Simulation summary

Within GGA-PBEsol, a (010) slab of zirconium niobium carbide Zr5NbC6 in C2/m (14.7 Å thin film) is found to have a work function φ of 3.21 eV.